Computed values

Formula & Symmetry & System & Functional & Remark & Result \\
\hline
Hf6ScGaN & F-43m & - & PET-OMat-S (machine-learned potential) & - & min. optical phonon freq. at Γ (imag. as negative) 52.11 cm-1 \\
CoNi3Au3In3 & P3m1 & - & SevenNet-l3i5 (machine-learned potential) & - & ΔHf 0.0 eV/atom \\
Co2AgCuAl6 & P3m1 & at 6 GPa & SCAN & - & DOS near EF (about ±0.2 eV) 0.328 states/eV per atom \\
WMoGeSi3 & P4mm, #99 & +1.5% biaxial strain in the (001) plane & DFT (r2SCAN) & - & DOS near EF (about ±0.2 eV) 0.078 states/eV per atom; strain energy 9.102 meV atom⁻¹; average in-plane normal stress (+ tensile, − compressive) 6.919 GPa \\
C16H4I4N4 & P-1, #2 & - & r2SCAN+D3(BJ)-ATM & doubtful & electron effective mass 4.32 m₀ \\
NbMoSi2C4 & P3m1, #156 & - & PET-OMat-S (machine-learned potential) & - & ΔHf 0.1 eV/atom \\
SnBr2I2 & C2/c & - & r2SCAN+D3(BJ) & - & calculated electronic band gap 2.4 eV \\
Cu2CdGeTe4 & Ama2, #40 & - & hybrid DFT (HSE06) & - & calculated lowest direct band-gap energy E_dir 0.440 eV \\
Sc2CF2 & R-3m, #166 & - & r2SCAN+D3(BJ) & - & volume per atom 13 A^3/atom \\
TaPd & Pm-3m, #221 & - & DFT (r2SCAN) & - & DOS near EF (about ±0.2 eV) 1.241 states/eV per atom; average Fermi velocity 4.033 10⁵ m/s; total-energy difference E − E_P4/nmm 405.2 meV atom⁻¹ \\
Pt7Ni & Fm-3m, #225 & spins ferromagnetic & AM05 & - & DOS near EF (about ±0.4 eV) 1.454 states/eV per atom; spin polarization ratio near the Fermi energy -21.14 %; largest on-site spin moment 0.880 μB \\
Hf3Zr3PtSb2 & P-62m, #189 & +1% biaxial strain in the (0001) plane & hybrid DFT (HSE06) & - & volume per atom 22 A^3/atom \\
ZrAu2 & Cmmm & - & BEEF-vdW & - & calculated electronic band gap 0.0 eV \\
Zr2IrNiGe4 & Pm, #6 & +1.5% uniaxial strain along [001] & DFT (LDA) & - & calculated electronic band gap 0.0 eV \\
Hg2Zn2SeTe3 & P-4m2, #115 & - & MACE-MPA-0 (machine-learned potential) & - & volume per atom 32 A^3/atom \\
niobium(IV) telluride & P63/mmc, #194 & - & HSE06+D3(BJ) & - & DOS near EF (about ±0.4 eV) 0.541 states/eV per atom \\